compound & theory & separation work [J/m²] & shortest nearest-neighbor distance across the interface [Å] & contact potential difference V$_{CPD}$ [eV] \\
\hline
orthorhombic platinum digermanide (010) grown on hexagonal ruthenium(10$\bar{1}$0) & r²SCAN+rVV10 & 3.57 & 2.40 & -0.177 \\
hexagonal niobium nitride (10$\bar{1}$1) grown on cubic SrMg(111), coincidence cell 4 & r²SCAN+rVV10 & 1.85 & 2.19 & 0.939 \\